First-principles data

- Zr3CN2 (P-62m): DFT-r2SCAN resistivity at 300 K 80.7 μΩ cm